formula; system; method; remark; anharmonic wavenumber (Morse estimate) [cm-1]
β-phase Si3N4 (0001) surface with areal densities of 6.0 NH2/nm² and 6.0 NH/nm²; "band of the free N-H stretch of hydrogen-bonded NH2 bonded to Si (the lower in wavenumber of 2 such; one mode per cell) at the reacting site after the step N-HfCl(NH2)2* + NH3 → N-Hf(NH2)3* + HCl (earlier: HfCl4 binds at N-H and loses Cl as HCl, then NH3 replaces the grafted group's Cl with NH2, releasing HCl (twice)), A_cell = 1.5 nm²"; r²SCAN+rVV10; "such values missed their lab check in r2SCAN+rVV10; the product may have lower forms; rough for a hydrogen-bonded group"; 3363
zinc-blende ZnS(110), with one H2S for each top Zn, a third of them split into SH and H; "band of the S-H stretch of weakly hydrogen-bonded SH2 bonded to Zn (the 2nd highest in wavenumber of 4 such; one mode per cell), 1.2 nm² cell"; r²SCAN+rVV10; rough for a hydrogen-bonded group; 2249
GaN(10-10), with one NH2 on each top Ga and one H on each top N; band of the free N-H stretch of hydrogen-bonded NH2 bonded to Ga (one mode per cell) at the reacting site after the step N-H* + HfCl4 → N-HfCl3* + HCl, 1.0 nm² cell; r²SCAN+rVV10; "the product may have lower forms; rough for a hydrogen-bonded group"; 3348
hydroxylated α-cristobalite SiO2(101) (single silanols, 4.9 OH/nm²); band of the O-H stretch of weakly hydrogen-bonded OH bonded to Si (3 modes per cell) at the reacting site before the step Mg-O-H* + HfCl4 → Mg-O-HfCl3* + HCl (earlier: MgCp2 binds at O-H and loses Cp as CpH, then H2O replaces the grafted group's Cp with OH, releasing CpH), A_cell = 1.6 nm²; r²SCAN+rVV10; "such values missed their lab check in r2SCAN+rVV10; other bonds also changed, which the equation doesn't show; rough for a hydrogen-bonded group"; 3456
amorphous HfO2 surface model (OH coverage = 6.7 nm⁻²); "band of the O-H stretch of weakly hydrogen-bonded OH bonded to two Hf (the lower in wavenumber of 2 such; one mode per cell) at the reacting site before the step O-H* + O-HfCl3* → (O)2HfCl2* + HCl (earlier: HfCl4 binds at O-H and loses Cl as HCl), A_cell = 1.2 nm²"; r²SCAN+rVV10; "such values missed their lab check in r2SCAN+rVV10; one small patch, and a learned potential made the glass; rough for a hydrogen-bonded group"; 3469